When thermal ALD cycle PtF6/purge/CH3CH2I/purge/H2/purge for Pt growth on Pt(111) (doses: 10 Pa for 2 s then 100 Pa for 10 s then 100 Pa for 10 s, with 5 s purges) is calculated with a mean-field microkinetic model on optB88-vdW//rev-vdW-DF2 (worse than guessing on published processes) (remark: this model missed its lab check; self-limited growth; the outcome rests on a by-product's vapour pressure, which is very unsure), the net GPC (Pt, 100 °C) is 3.6 atoms/nm².